DFT results

| Compound | Symmetry | Functional | Remark | Calculated bandgap [eV] |
|---|---|---|---|---|
| Na2InSnCl5 | Cmc21 | r2SCAN+rVV10 | - | 2.61 |
| Cs2ZrO3 (caesium zirconate) | Cmcm, no. 63 | GW (G₀W₀@r2SCAN) | - | 6.16 |
| NaCa2Al2(PO4)2(OH)F4·2H2O | P21/m | HSE | - | 7.60 |
| CrVO5 | Pnma, no. 62 | r2SCAN+U | - | 1.05 |
| PbHgI2 | R3m | HSE | - | 2.32 |
| Sr5Al2Bi6 | Pbam | r2SCAN+rVV10 | - | 0.08 |
| LiLaZnAs2 | P3m1, no. 156 | r²SCAN | - | 0.94 |
| Sc2Au2Sn | P4/mbm, no. 127 | HSE | - | 0.00 |
| ZnHfO3 | R-3c, no. 167 | HSE | - | 5.25 |
| Tl3Tm3US8 | R-3m, no. 166 | HSE | 4f levels left out | 2.08 |
| K2LiHgCl5 | Cmc21 | r2SCAN+rVV10 | - | 2.95 |
| Pa3NpN7 | Cmcm | r²SCAN | - | 1.37 |
| Pd3AgAu4 | C2/m, no. 12 | r²SCAN | - | 0.00 |
| Rb3K2OsO6 | C2/m, no. 12 | HSE | - | 1.35 |
| ScSeS | P21 | HSE | - | 0.00 |
| Ca2CoH5 | I4mm, no. 107 | r²SCAN | - | 0.48 |
| Ba6PtO5 | C2/m, no. 12 | r²SCAN | - | 2.51 |
| Sr2AgWO6 | C2/m, no. 12 | HSE | - | 1.89 |
| RbSrBeCl5 | C2/c | HSE | - | 6.77 |
| K2Na2IrO4 | P21/c | HSE | - | 2.55 |
| Li3CmAs2 | P-3m1, no. 164 | r²SCAN | - | 0.00 |
| Ca2ZnPN | P21/m, no. 11 | GW (G₀W₀@r2SCAN) | - | 2.00 |
| OsO3F2 (osmium trioxide difluoride) | P21/c, no. 14 | HSE | - | 3.78 |
| Rb3NpPu2Se6 | C2/m, no. 12 | HSE | - | 1.87 |
| Rb6U2Mo4O21 | P-1 | HSE | - | 4.14 |
| ZnInAsSe | R3m | HSE | - | 1.03 |
| Cm2Zr2O7 | Fd-3m, no. 227 | r²SCAN | - | 2.82 |
| LaYAg2Pb2 | P3m1, no. 156 | HSE | - | 0.00 |
| Na3TcN3 | P21/c, no. 14 | HSE | - | 2.35 |
| SrCa2Cl6 | P-31m, no. 162 | HSE | - | 6.98 |
| SrV2O6 (strontium metavanadate) | P-31m, no. 162 | HSE | - | 2.99 |
| Li2Mg3Cl8 | C2/m, no. 12 | r²SCAN | - | 6.30 |